Calculations on the (0 1 0) surface of K4P2O6·4H2O (space group Cc) with r2SCAN+rVV10 yield an ionization energy of 5.07 eV.
With derived from ABINIT (r2SCAN) and from the RPA on formation and cohesion (on r2SCAN's orbitals), we obtain for B2 YRh (space group Pm-3m) a disagreement between the RPA's formation energy and the functional's of 0.008 eV per atom.